Simulation summary

formula  system  functional  remark  parent-crystal energy at the film's strain, referenced to the bulk monoclinic P21/c phase at zero strain [meV per cation]
polar o-phase (Pca21) ZrO₂ (101) film with 8 layers of metal ions and vacuum on both sides  polar axis c, at -1.5% biaxial strain, bare, faces named by its polarization as cut  HSE06 on r2SCAN+rVV10 geometries  not checked against measurements  78.8